Simulation summary

Compound  Case  Functional  Remark  Ga 1s XPS binding energy shift (initial-state approximation) referenced to the mean of all Ga sites in the defect-free film [eV]  Ga 1s binding energy shift without final-state effects, relative to the same atom in the absence of the defect [eV]
a-Ga-Zn-O (cation ratio Ga:Zn = 1:1)  Ga atom (bonded to 5 O; 3.85 Å from the defect) at interstitial H (charge -1; as H on metal; nearest metals Zn at 1.6 Å, Zn at 1.7 Å, Ga at 3.2 Å, Ga at 3.2 Å and Ga at 3.5 Å)  DFT-r2SCAN  not checked against measurements; a learned potential made the glass; usually not the lowest form at this charge; includes a lasting rearrangement of the glass; without the cell's charged background, about 0.2 eV higher per unit of positive charge; with the core hole its sign may differ  0.18  0.03
a-Ga-Zn-O (cation ratio Ga:Zn = 5:1)  Ga atom (bonded to 5 O; to 4 O without the defect; 2.59 Å from the defect) at interstitial H (charge -1; as a hydroxyl; nearest metals Ga at 2.4 Å, Ga at 2.6 Å, Zn at 2.6 Å, Ga at 2.7 Å and Zn at 2.9 Å)  DFT-r2SCAN  not checked against measurements; a learned potential made the glass; metals trap two of the electrons; includes a lasting rearrangement of the glass; without the cell's charged background, about 0.2 eV higher per unit of positive charge; with the core hole its sign may differ  0.55  0.34